First-principles data

[PBE0-D3(BJ)/SMD//B3LYP-D4] oxidative attack of peracetic acid on the Ge–Si bond of GeH(SiH3)2–SiH3 (a cluster mimicking SiGe) in aqueous medium, oxidation by a one-step mechanism, 1 mol dm⁻³ etchant, 3 explicit water molecules added (remark: this method missed its lab check): Gibbs energy of the transition state relative to the separated reactants (Ge-O forms, Si-O forms, Ge-Si breaks, O-O breaks and 4 H transfers, 25 °C) = 92.9 kJ/mol
[RPBE//r²SCAN+rVV10] H-passivated 4H-SiC(000-1), one H on each outermost C, after 4.1 HCl per nm² have been taken up, removal of one surface atom as SiCl3(g), periodic surface cell, 0.98 nm² in area (remark: not checked against measurements; a rebuilt layer, which a real surface needn't reach; an upper bound; on the hexagonally stacked one of this polytype's two terraces): lowest removal energy found among the sites, with any ligands supplied by the surface = 2.29 eV
[PW6B95-D3(BJ)//ωB97X-D3(BJ)] insertion SiF4(g) + SiHCl(g) → SiHClFSiF3(g) (remark: the same calculation in ωB97M-V missed its lab check on activation energies): Δ‡H at 298 K (singlet PES, referenced to separated reactants) = 27.1 kJ/mol
[RPBE on r²SCAN geometries] MoC (molybdenum monocarbide) (P-6m2), vacancy-mediated Rh diffusion, on the Mo sublattice, in a pair with one Mo vacancy (remark: the same calculation in r2SCAN missed its lab check): Q at fixed vacancy concentration = 2.69 eV
[HISS] an O vacancy holding one H in amorphous In-W oxide (In:W = 5:1), mean over sites, Fermi level at the conduction band minimum, against ½O2 and ½H2 (remark: a learned potential made the glass; not checked against measurements; single trapped electrons weren't searched, and may be lower in hybrids; some of its traps are shallow in r2SCAN, and may ionise in a larger cell): defect formation energy E^f[X^q] for q = -1 = 4.11 eV
[r2SCAN meta-GGA] amorphous InGaZnO_x (In/Ga/Zn molar ratio 1/1/2), Ga atom (bonded to 4 O; 1.55 Å from the defect) at an O vacancy (charge 0; the missing O was bonded to 2 In and 1 Ga; nearest metals Ga at 1.5 Å, In at 1.7 Å, In at 2.2 Å, Ga at 3.3 Å and Ga at 3.5 Å) (remark: not checked against measurements; a learned potential made the glass; with the core hole its sign may differ): initial-state Ga 1s core-level shift (CLS) from the mean Ga binding energy in the defect-free film = 0.10 eV, initial-state Ga 1s core-level binding energy shift relative to the same atom in the defect-free structure = 0.07 eV
[RPBE on r²SCAN geometries] MoS2 monolayer with S partially exchanged for F (2.9 × 10¹⁴ cm⁻²), recoil ejection of MoF from the surface, MoF with its shared ligands kicked outward normal to the surface, its Mo bonded to 5 surface S atoms and its F atoms making 1 bonds to surface Mo, Mo 1.53 Å under the uppermost atom, 1.40 nm², 0 K (remark: not checked against measurements): single-point removal energy of neutral MoF with no geometry optimization = 10.19 eV
[r²SCAN+rVV10] a free-standing (001) film of 6 cation layers cut from monoclinic (P21/c) HfO2, 2×1 cell, bare, doped with 1 La for Hf and 1 F for O per 53 Å² cell, dopants in the middle layers (remark: not checked against measurements): average effective coordination number of La = 6.8, average bond length d_avg at the La site = 2.346 Å, mean Bader charge q_B of lanthanum = 2.17 e, average cation coordination of F = 3, average bond length d_avg at the F site = 2.220 Å, mean Bader charge q_B of fluorine = -0.79 e
[PW6B95-D3(BJ)//ωB97X-D3(BJ)] protonolysis reaction MoCl3I2(g) + HI(g) → MoCl2I3(g) + HCl(g) (remark: the same calculation in ωB97M-V missed its lab check on activation energies): Δ‡H at 298 K (doublet PES, referenced to separated reactants) = 14.1 kJ/mol
[DFT (PBEsol)] Ce:HfO2 in the antipolar Pbca phase, 12.5 cation% Ce, coherent with the (001) plane of the polar phase at 0% biaxial strain, in its own most stable orientation, one SQS supercell (Hf28Ce4O64) (remark: not checked against measurements): energy difference from the polar Pca2_1 film, E − E_film(Pca2_1) = -5.3 meV per formula unit
[r2SCAN meta-GGA] amorphous InGaZnO_x (In/Ga/Zn molar ratio 1/2/1), O atom (bonded to 1 In and 3 Ga; 3.25 Å from the defect) at an O vacancy with one H 3.5 Å away (charge -1; as H on metal; the missing O was bonded to 1 In and 2 Ga; the metals nearest to the vacant site are In at 1.5 Å, Ga at 1.7 Å, In at 2.6 Å, Ga at 2.9 Å and Ga at 3.2 Å) (remark: such values missed their lab check; a learned potential made the glass; metals trap two of the electrons, and in HSE06 such forms are almost never as stable as charge +1): NQCC C_Q for ¹⁷O = 2.94 MHz, quadrupolar asymmetry parameter η_Q = 0.77
[HSE06 hybrid DFT] diamond cubic elemental silicon (Fd-3m), Ge_Si–Se_Si complex, total magnetization (μB): 1 for q = +1, 0 for q = 0: E(+/0) - E_VBM = 0.92 eV, E_CBM - E(+/0) = 0.22 eV
[optB86b-vdW on r²SCAN geometries] Ti3SiC2 (P63/mmc), Pd migration by the vacancy mechanism, on Si's site, paired with a vacancy of Si (remark: not checked against measurements): vacancy–solute binding energy, positive for attraction = -0.03 eV
[r²SCAN molecular dynamics] F-bearing amorphous SiO2, rearranged, one impact of a neutral 50 eV Ar atom, incident at 30° from the normal, on a line that passes 1.22 Å from F at the top and 0.88 Å from O 3.1 Å below the top, slab at 0 K, depths below the host's highest atom, negative above it (remark: one trajectory, not a mean; a learned potential made the glass): projectile nearest-neighbour distance after 27.7 fs = 2.42 Å, projectile nearest-neighbour distance after 32.4 fs = 2.65 Å, projectile nearest-neighbour distance after 49.6 fs = 1.65 Å, projectile nearest-neighbour distance after 53.8 fs = 1.79 Å, projectile nearest-neighbour distance after 90.7 fs = 2.01 Å, projectile nearest-neighbour distance after 127.4 fs = 2.12 Å
[HSE06-D3(BJ)//r²SCAN+rVV10] Ge(001)-(2×1), bare except at the reaction site, reaction SH* → S* + H* (decomposition of an adsorbed fragment; the group's H moves to a surface Ge atom that is two bonds from its site, and its S atom bonds to a surface Ge atom that is bonded to its site) at the two atoms of one dimer (Ge-SH and Ge-H), slab model with a 2.56 nm² lateral cell (remark: r2SCAN+rVV10 missed its lab check on barriers; may be too high, as neighbouring dimers tilt alike at a saddle): barrier height = 1.28 eV, barrier for the reverse reaction = 1.22 eV
[r²SCAN ΔSCF on r²SCAN+rVV10 geometries] bare monoclinic ZrO2(-111), F atom (bonded to W; F-W 1.83 Å; one of 2 alike) of intact adsorbed WF6, coverage 0.75 per nm² (remark: its lab check passed, but had no case like this; at best metastable, as a reacted form is lower; less sure, as electrons probably drifted into a level that the hole pulls down): F 1s binding energy (referenced to the vacuum level of the adsorbate-free surface, calibrated to one measured line) = 691.10 eV